First-principles data

Calculations on Ga2SSe (space group P-6m2, hexagonal) with PBE+D3(BJ) yield an a of 3.694 Å and a c-axis length of 15.60 Å.
Calculations on substitutional Cd on the Al site in Al2LaO6Y (space group R32, rhombohedral) (1 of 8 replaced) with GGA-PBEsol yield an a of 5.369 Å, a c-axis length of 13.12 Å, a mean dopant-site bond length (CN = 6) of 2.152 Å and a volume change per atom of 4.362 %.
With GGA-PBEsol, we obtain for substitutional N on the O site (4-fold site) in Mn2O7V2 (space group C2/m, monoclinic) (1 of 21 replaced) an a of 6.218 Å, a lattice constant b of 8.568 Å, a c-axis length of 4.998 Å, a mean distance between the dopant and the closest atom of 1.817 Å and a volume change per atom of -1.350 %.
With GGA-PBE, we obtain for substitutional Ag on the Pd site in FePd (space group R-3m, rhombohedral) (dopant: Ag, 12.5%) an a of 2.723 Å, a c-axis length of 13.14 Å, a mean dopant-site bond length (CN = 12) of 2.722 Å and a volume change per atom of 0.972 %.